Computed values

- SiMe3(NMe2) adsorbed on InP(100)-(2×2), ending in P dimers with one H each, adsorbed as the whole molecule, 0.72 per square nanometre: RPBE-D3//r2SCAN+rVV10 (remark: not checked against measurements) adsorption energy E_ads (negative = exothermic) -0.65 eV
- cleavage of adsorbed N₂H₄ into 2 surface-bound NH₂ fragments on the (110) surface of molybdenum already carrying 2.3 acetylacetonate groups per square nanometer, 1.75 nm² cell, acac: acetylacetonate: harmonic transition-state theory on rev-vdW-DF2 (remark: this method missed its lab check on clean surfaces' barriers; the layer has a lower arrangement that the search missed; any barrier to entering the layer is left out) log10 of the reactive sticking coefficient at 300 °C, neglecting site blocking by the layer 0.0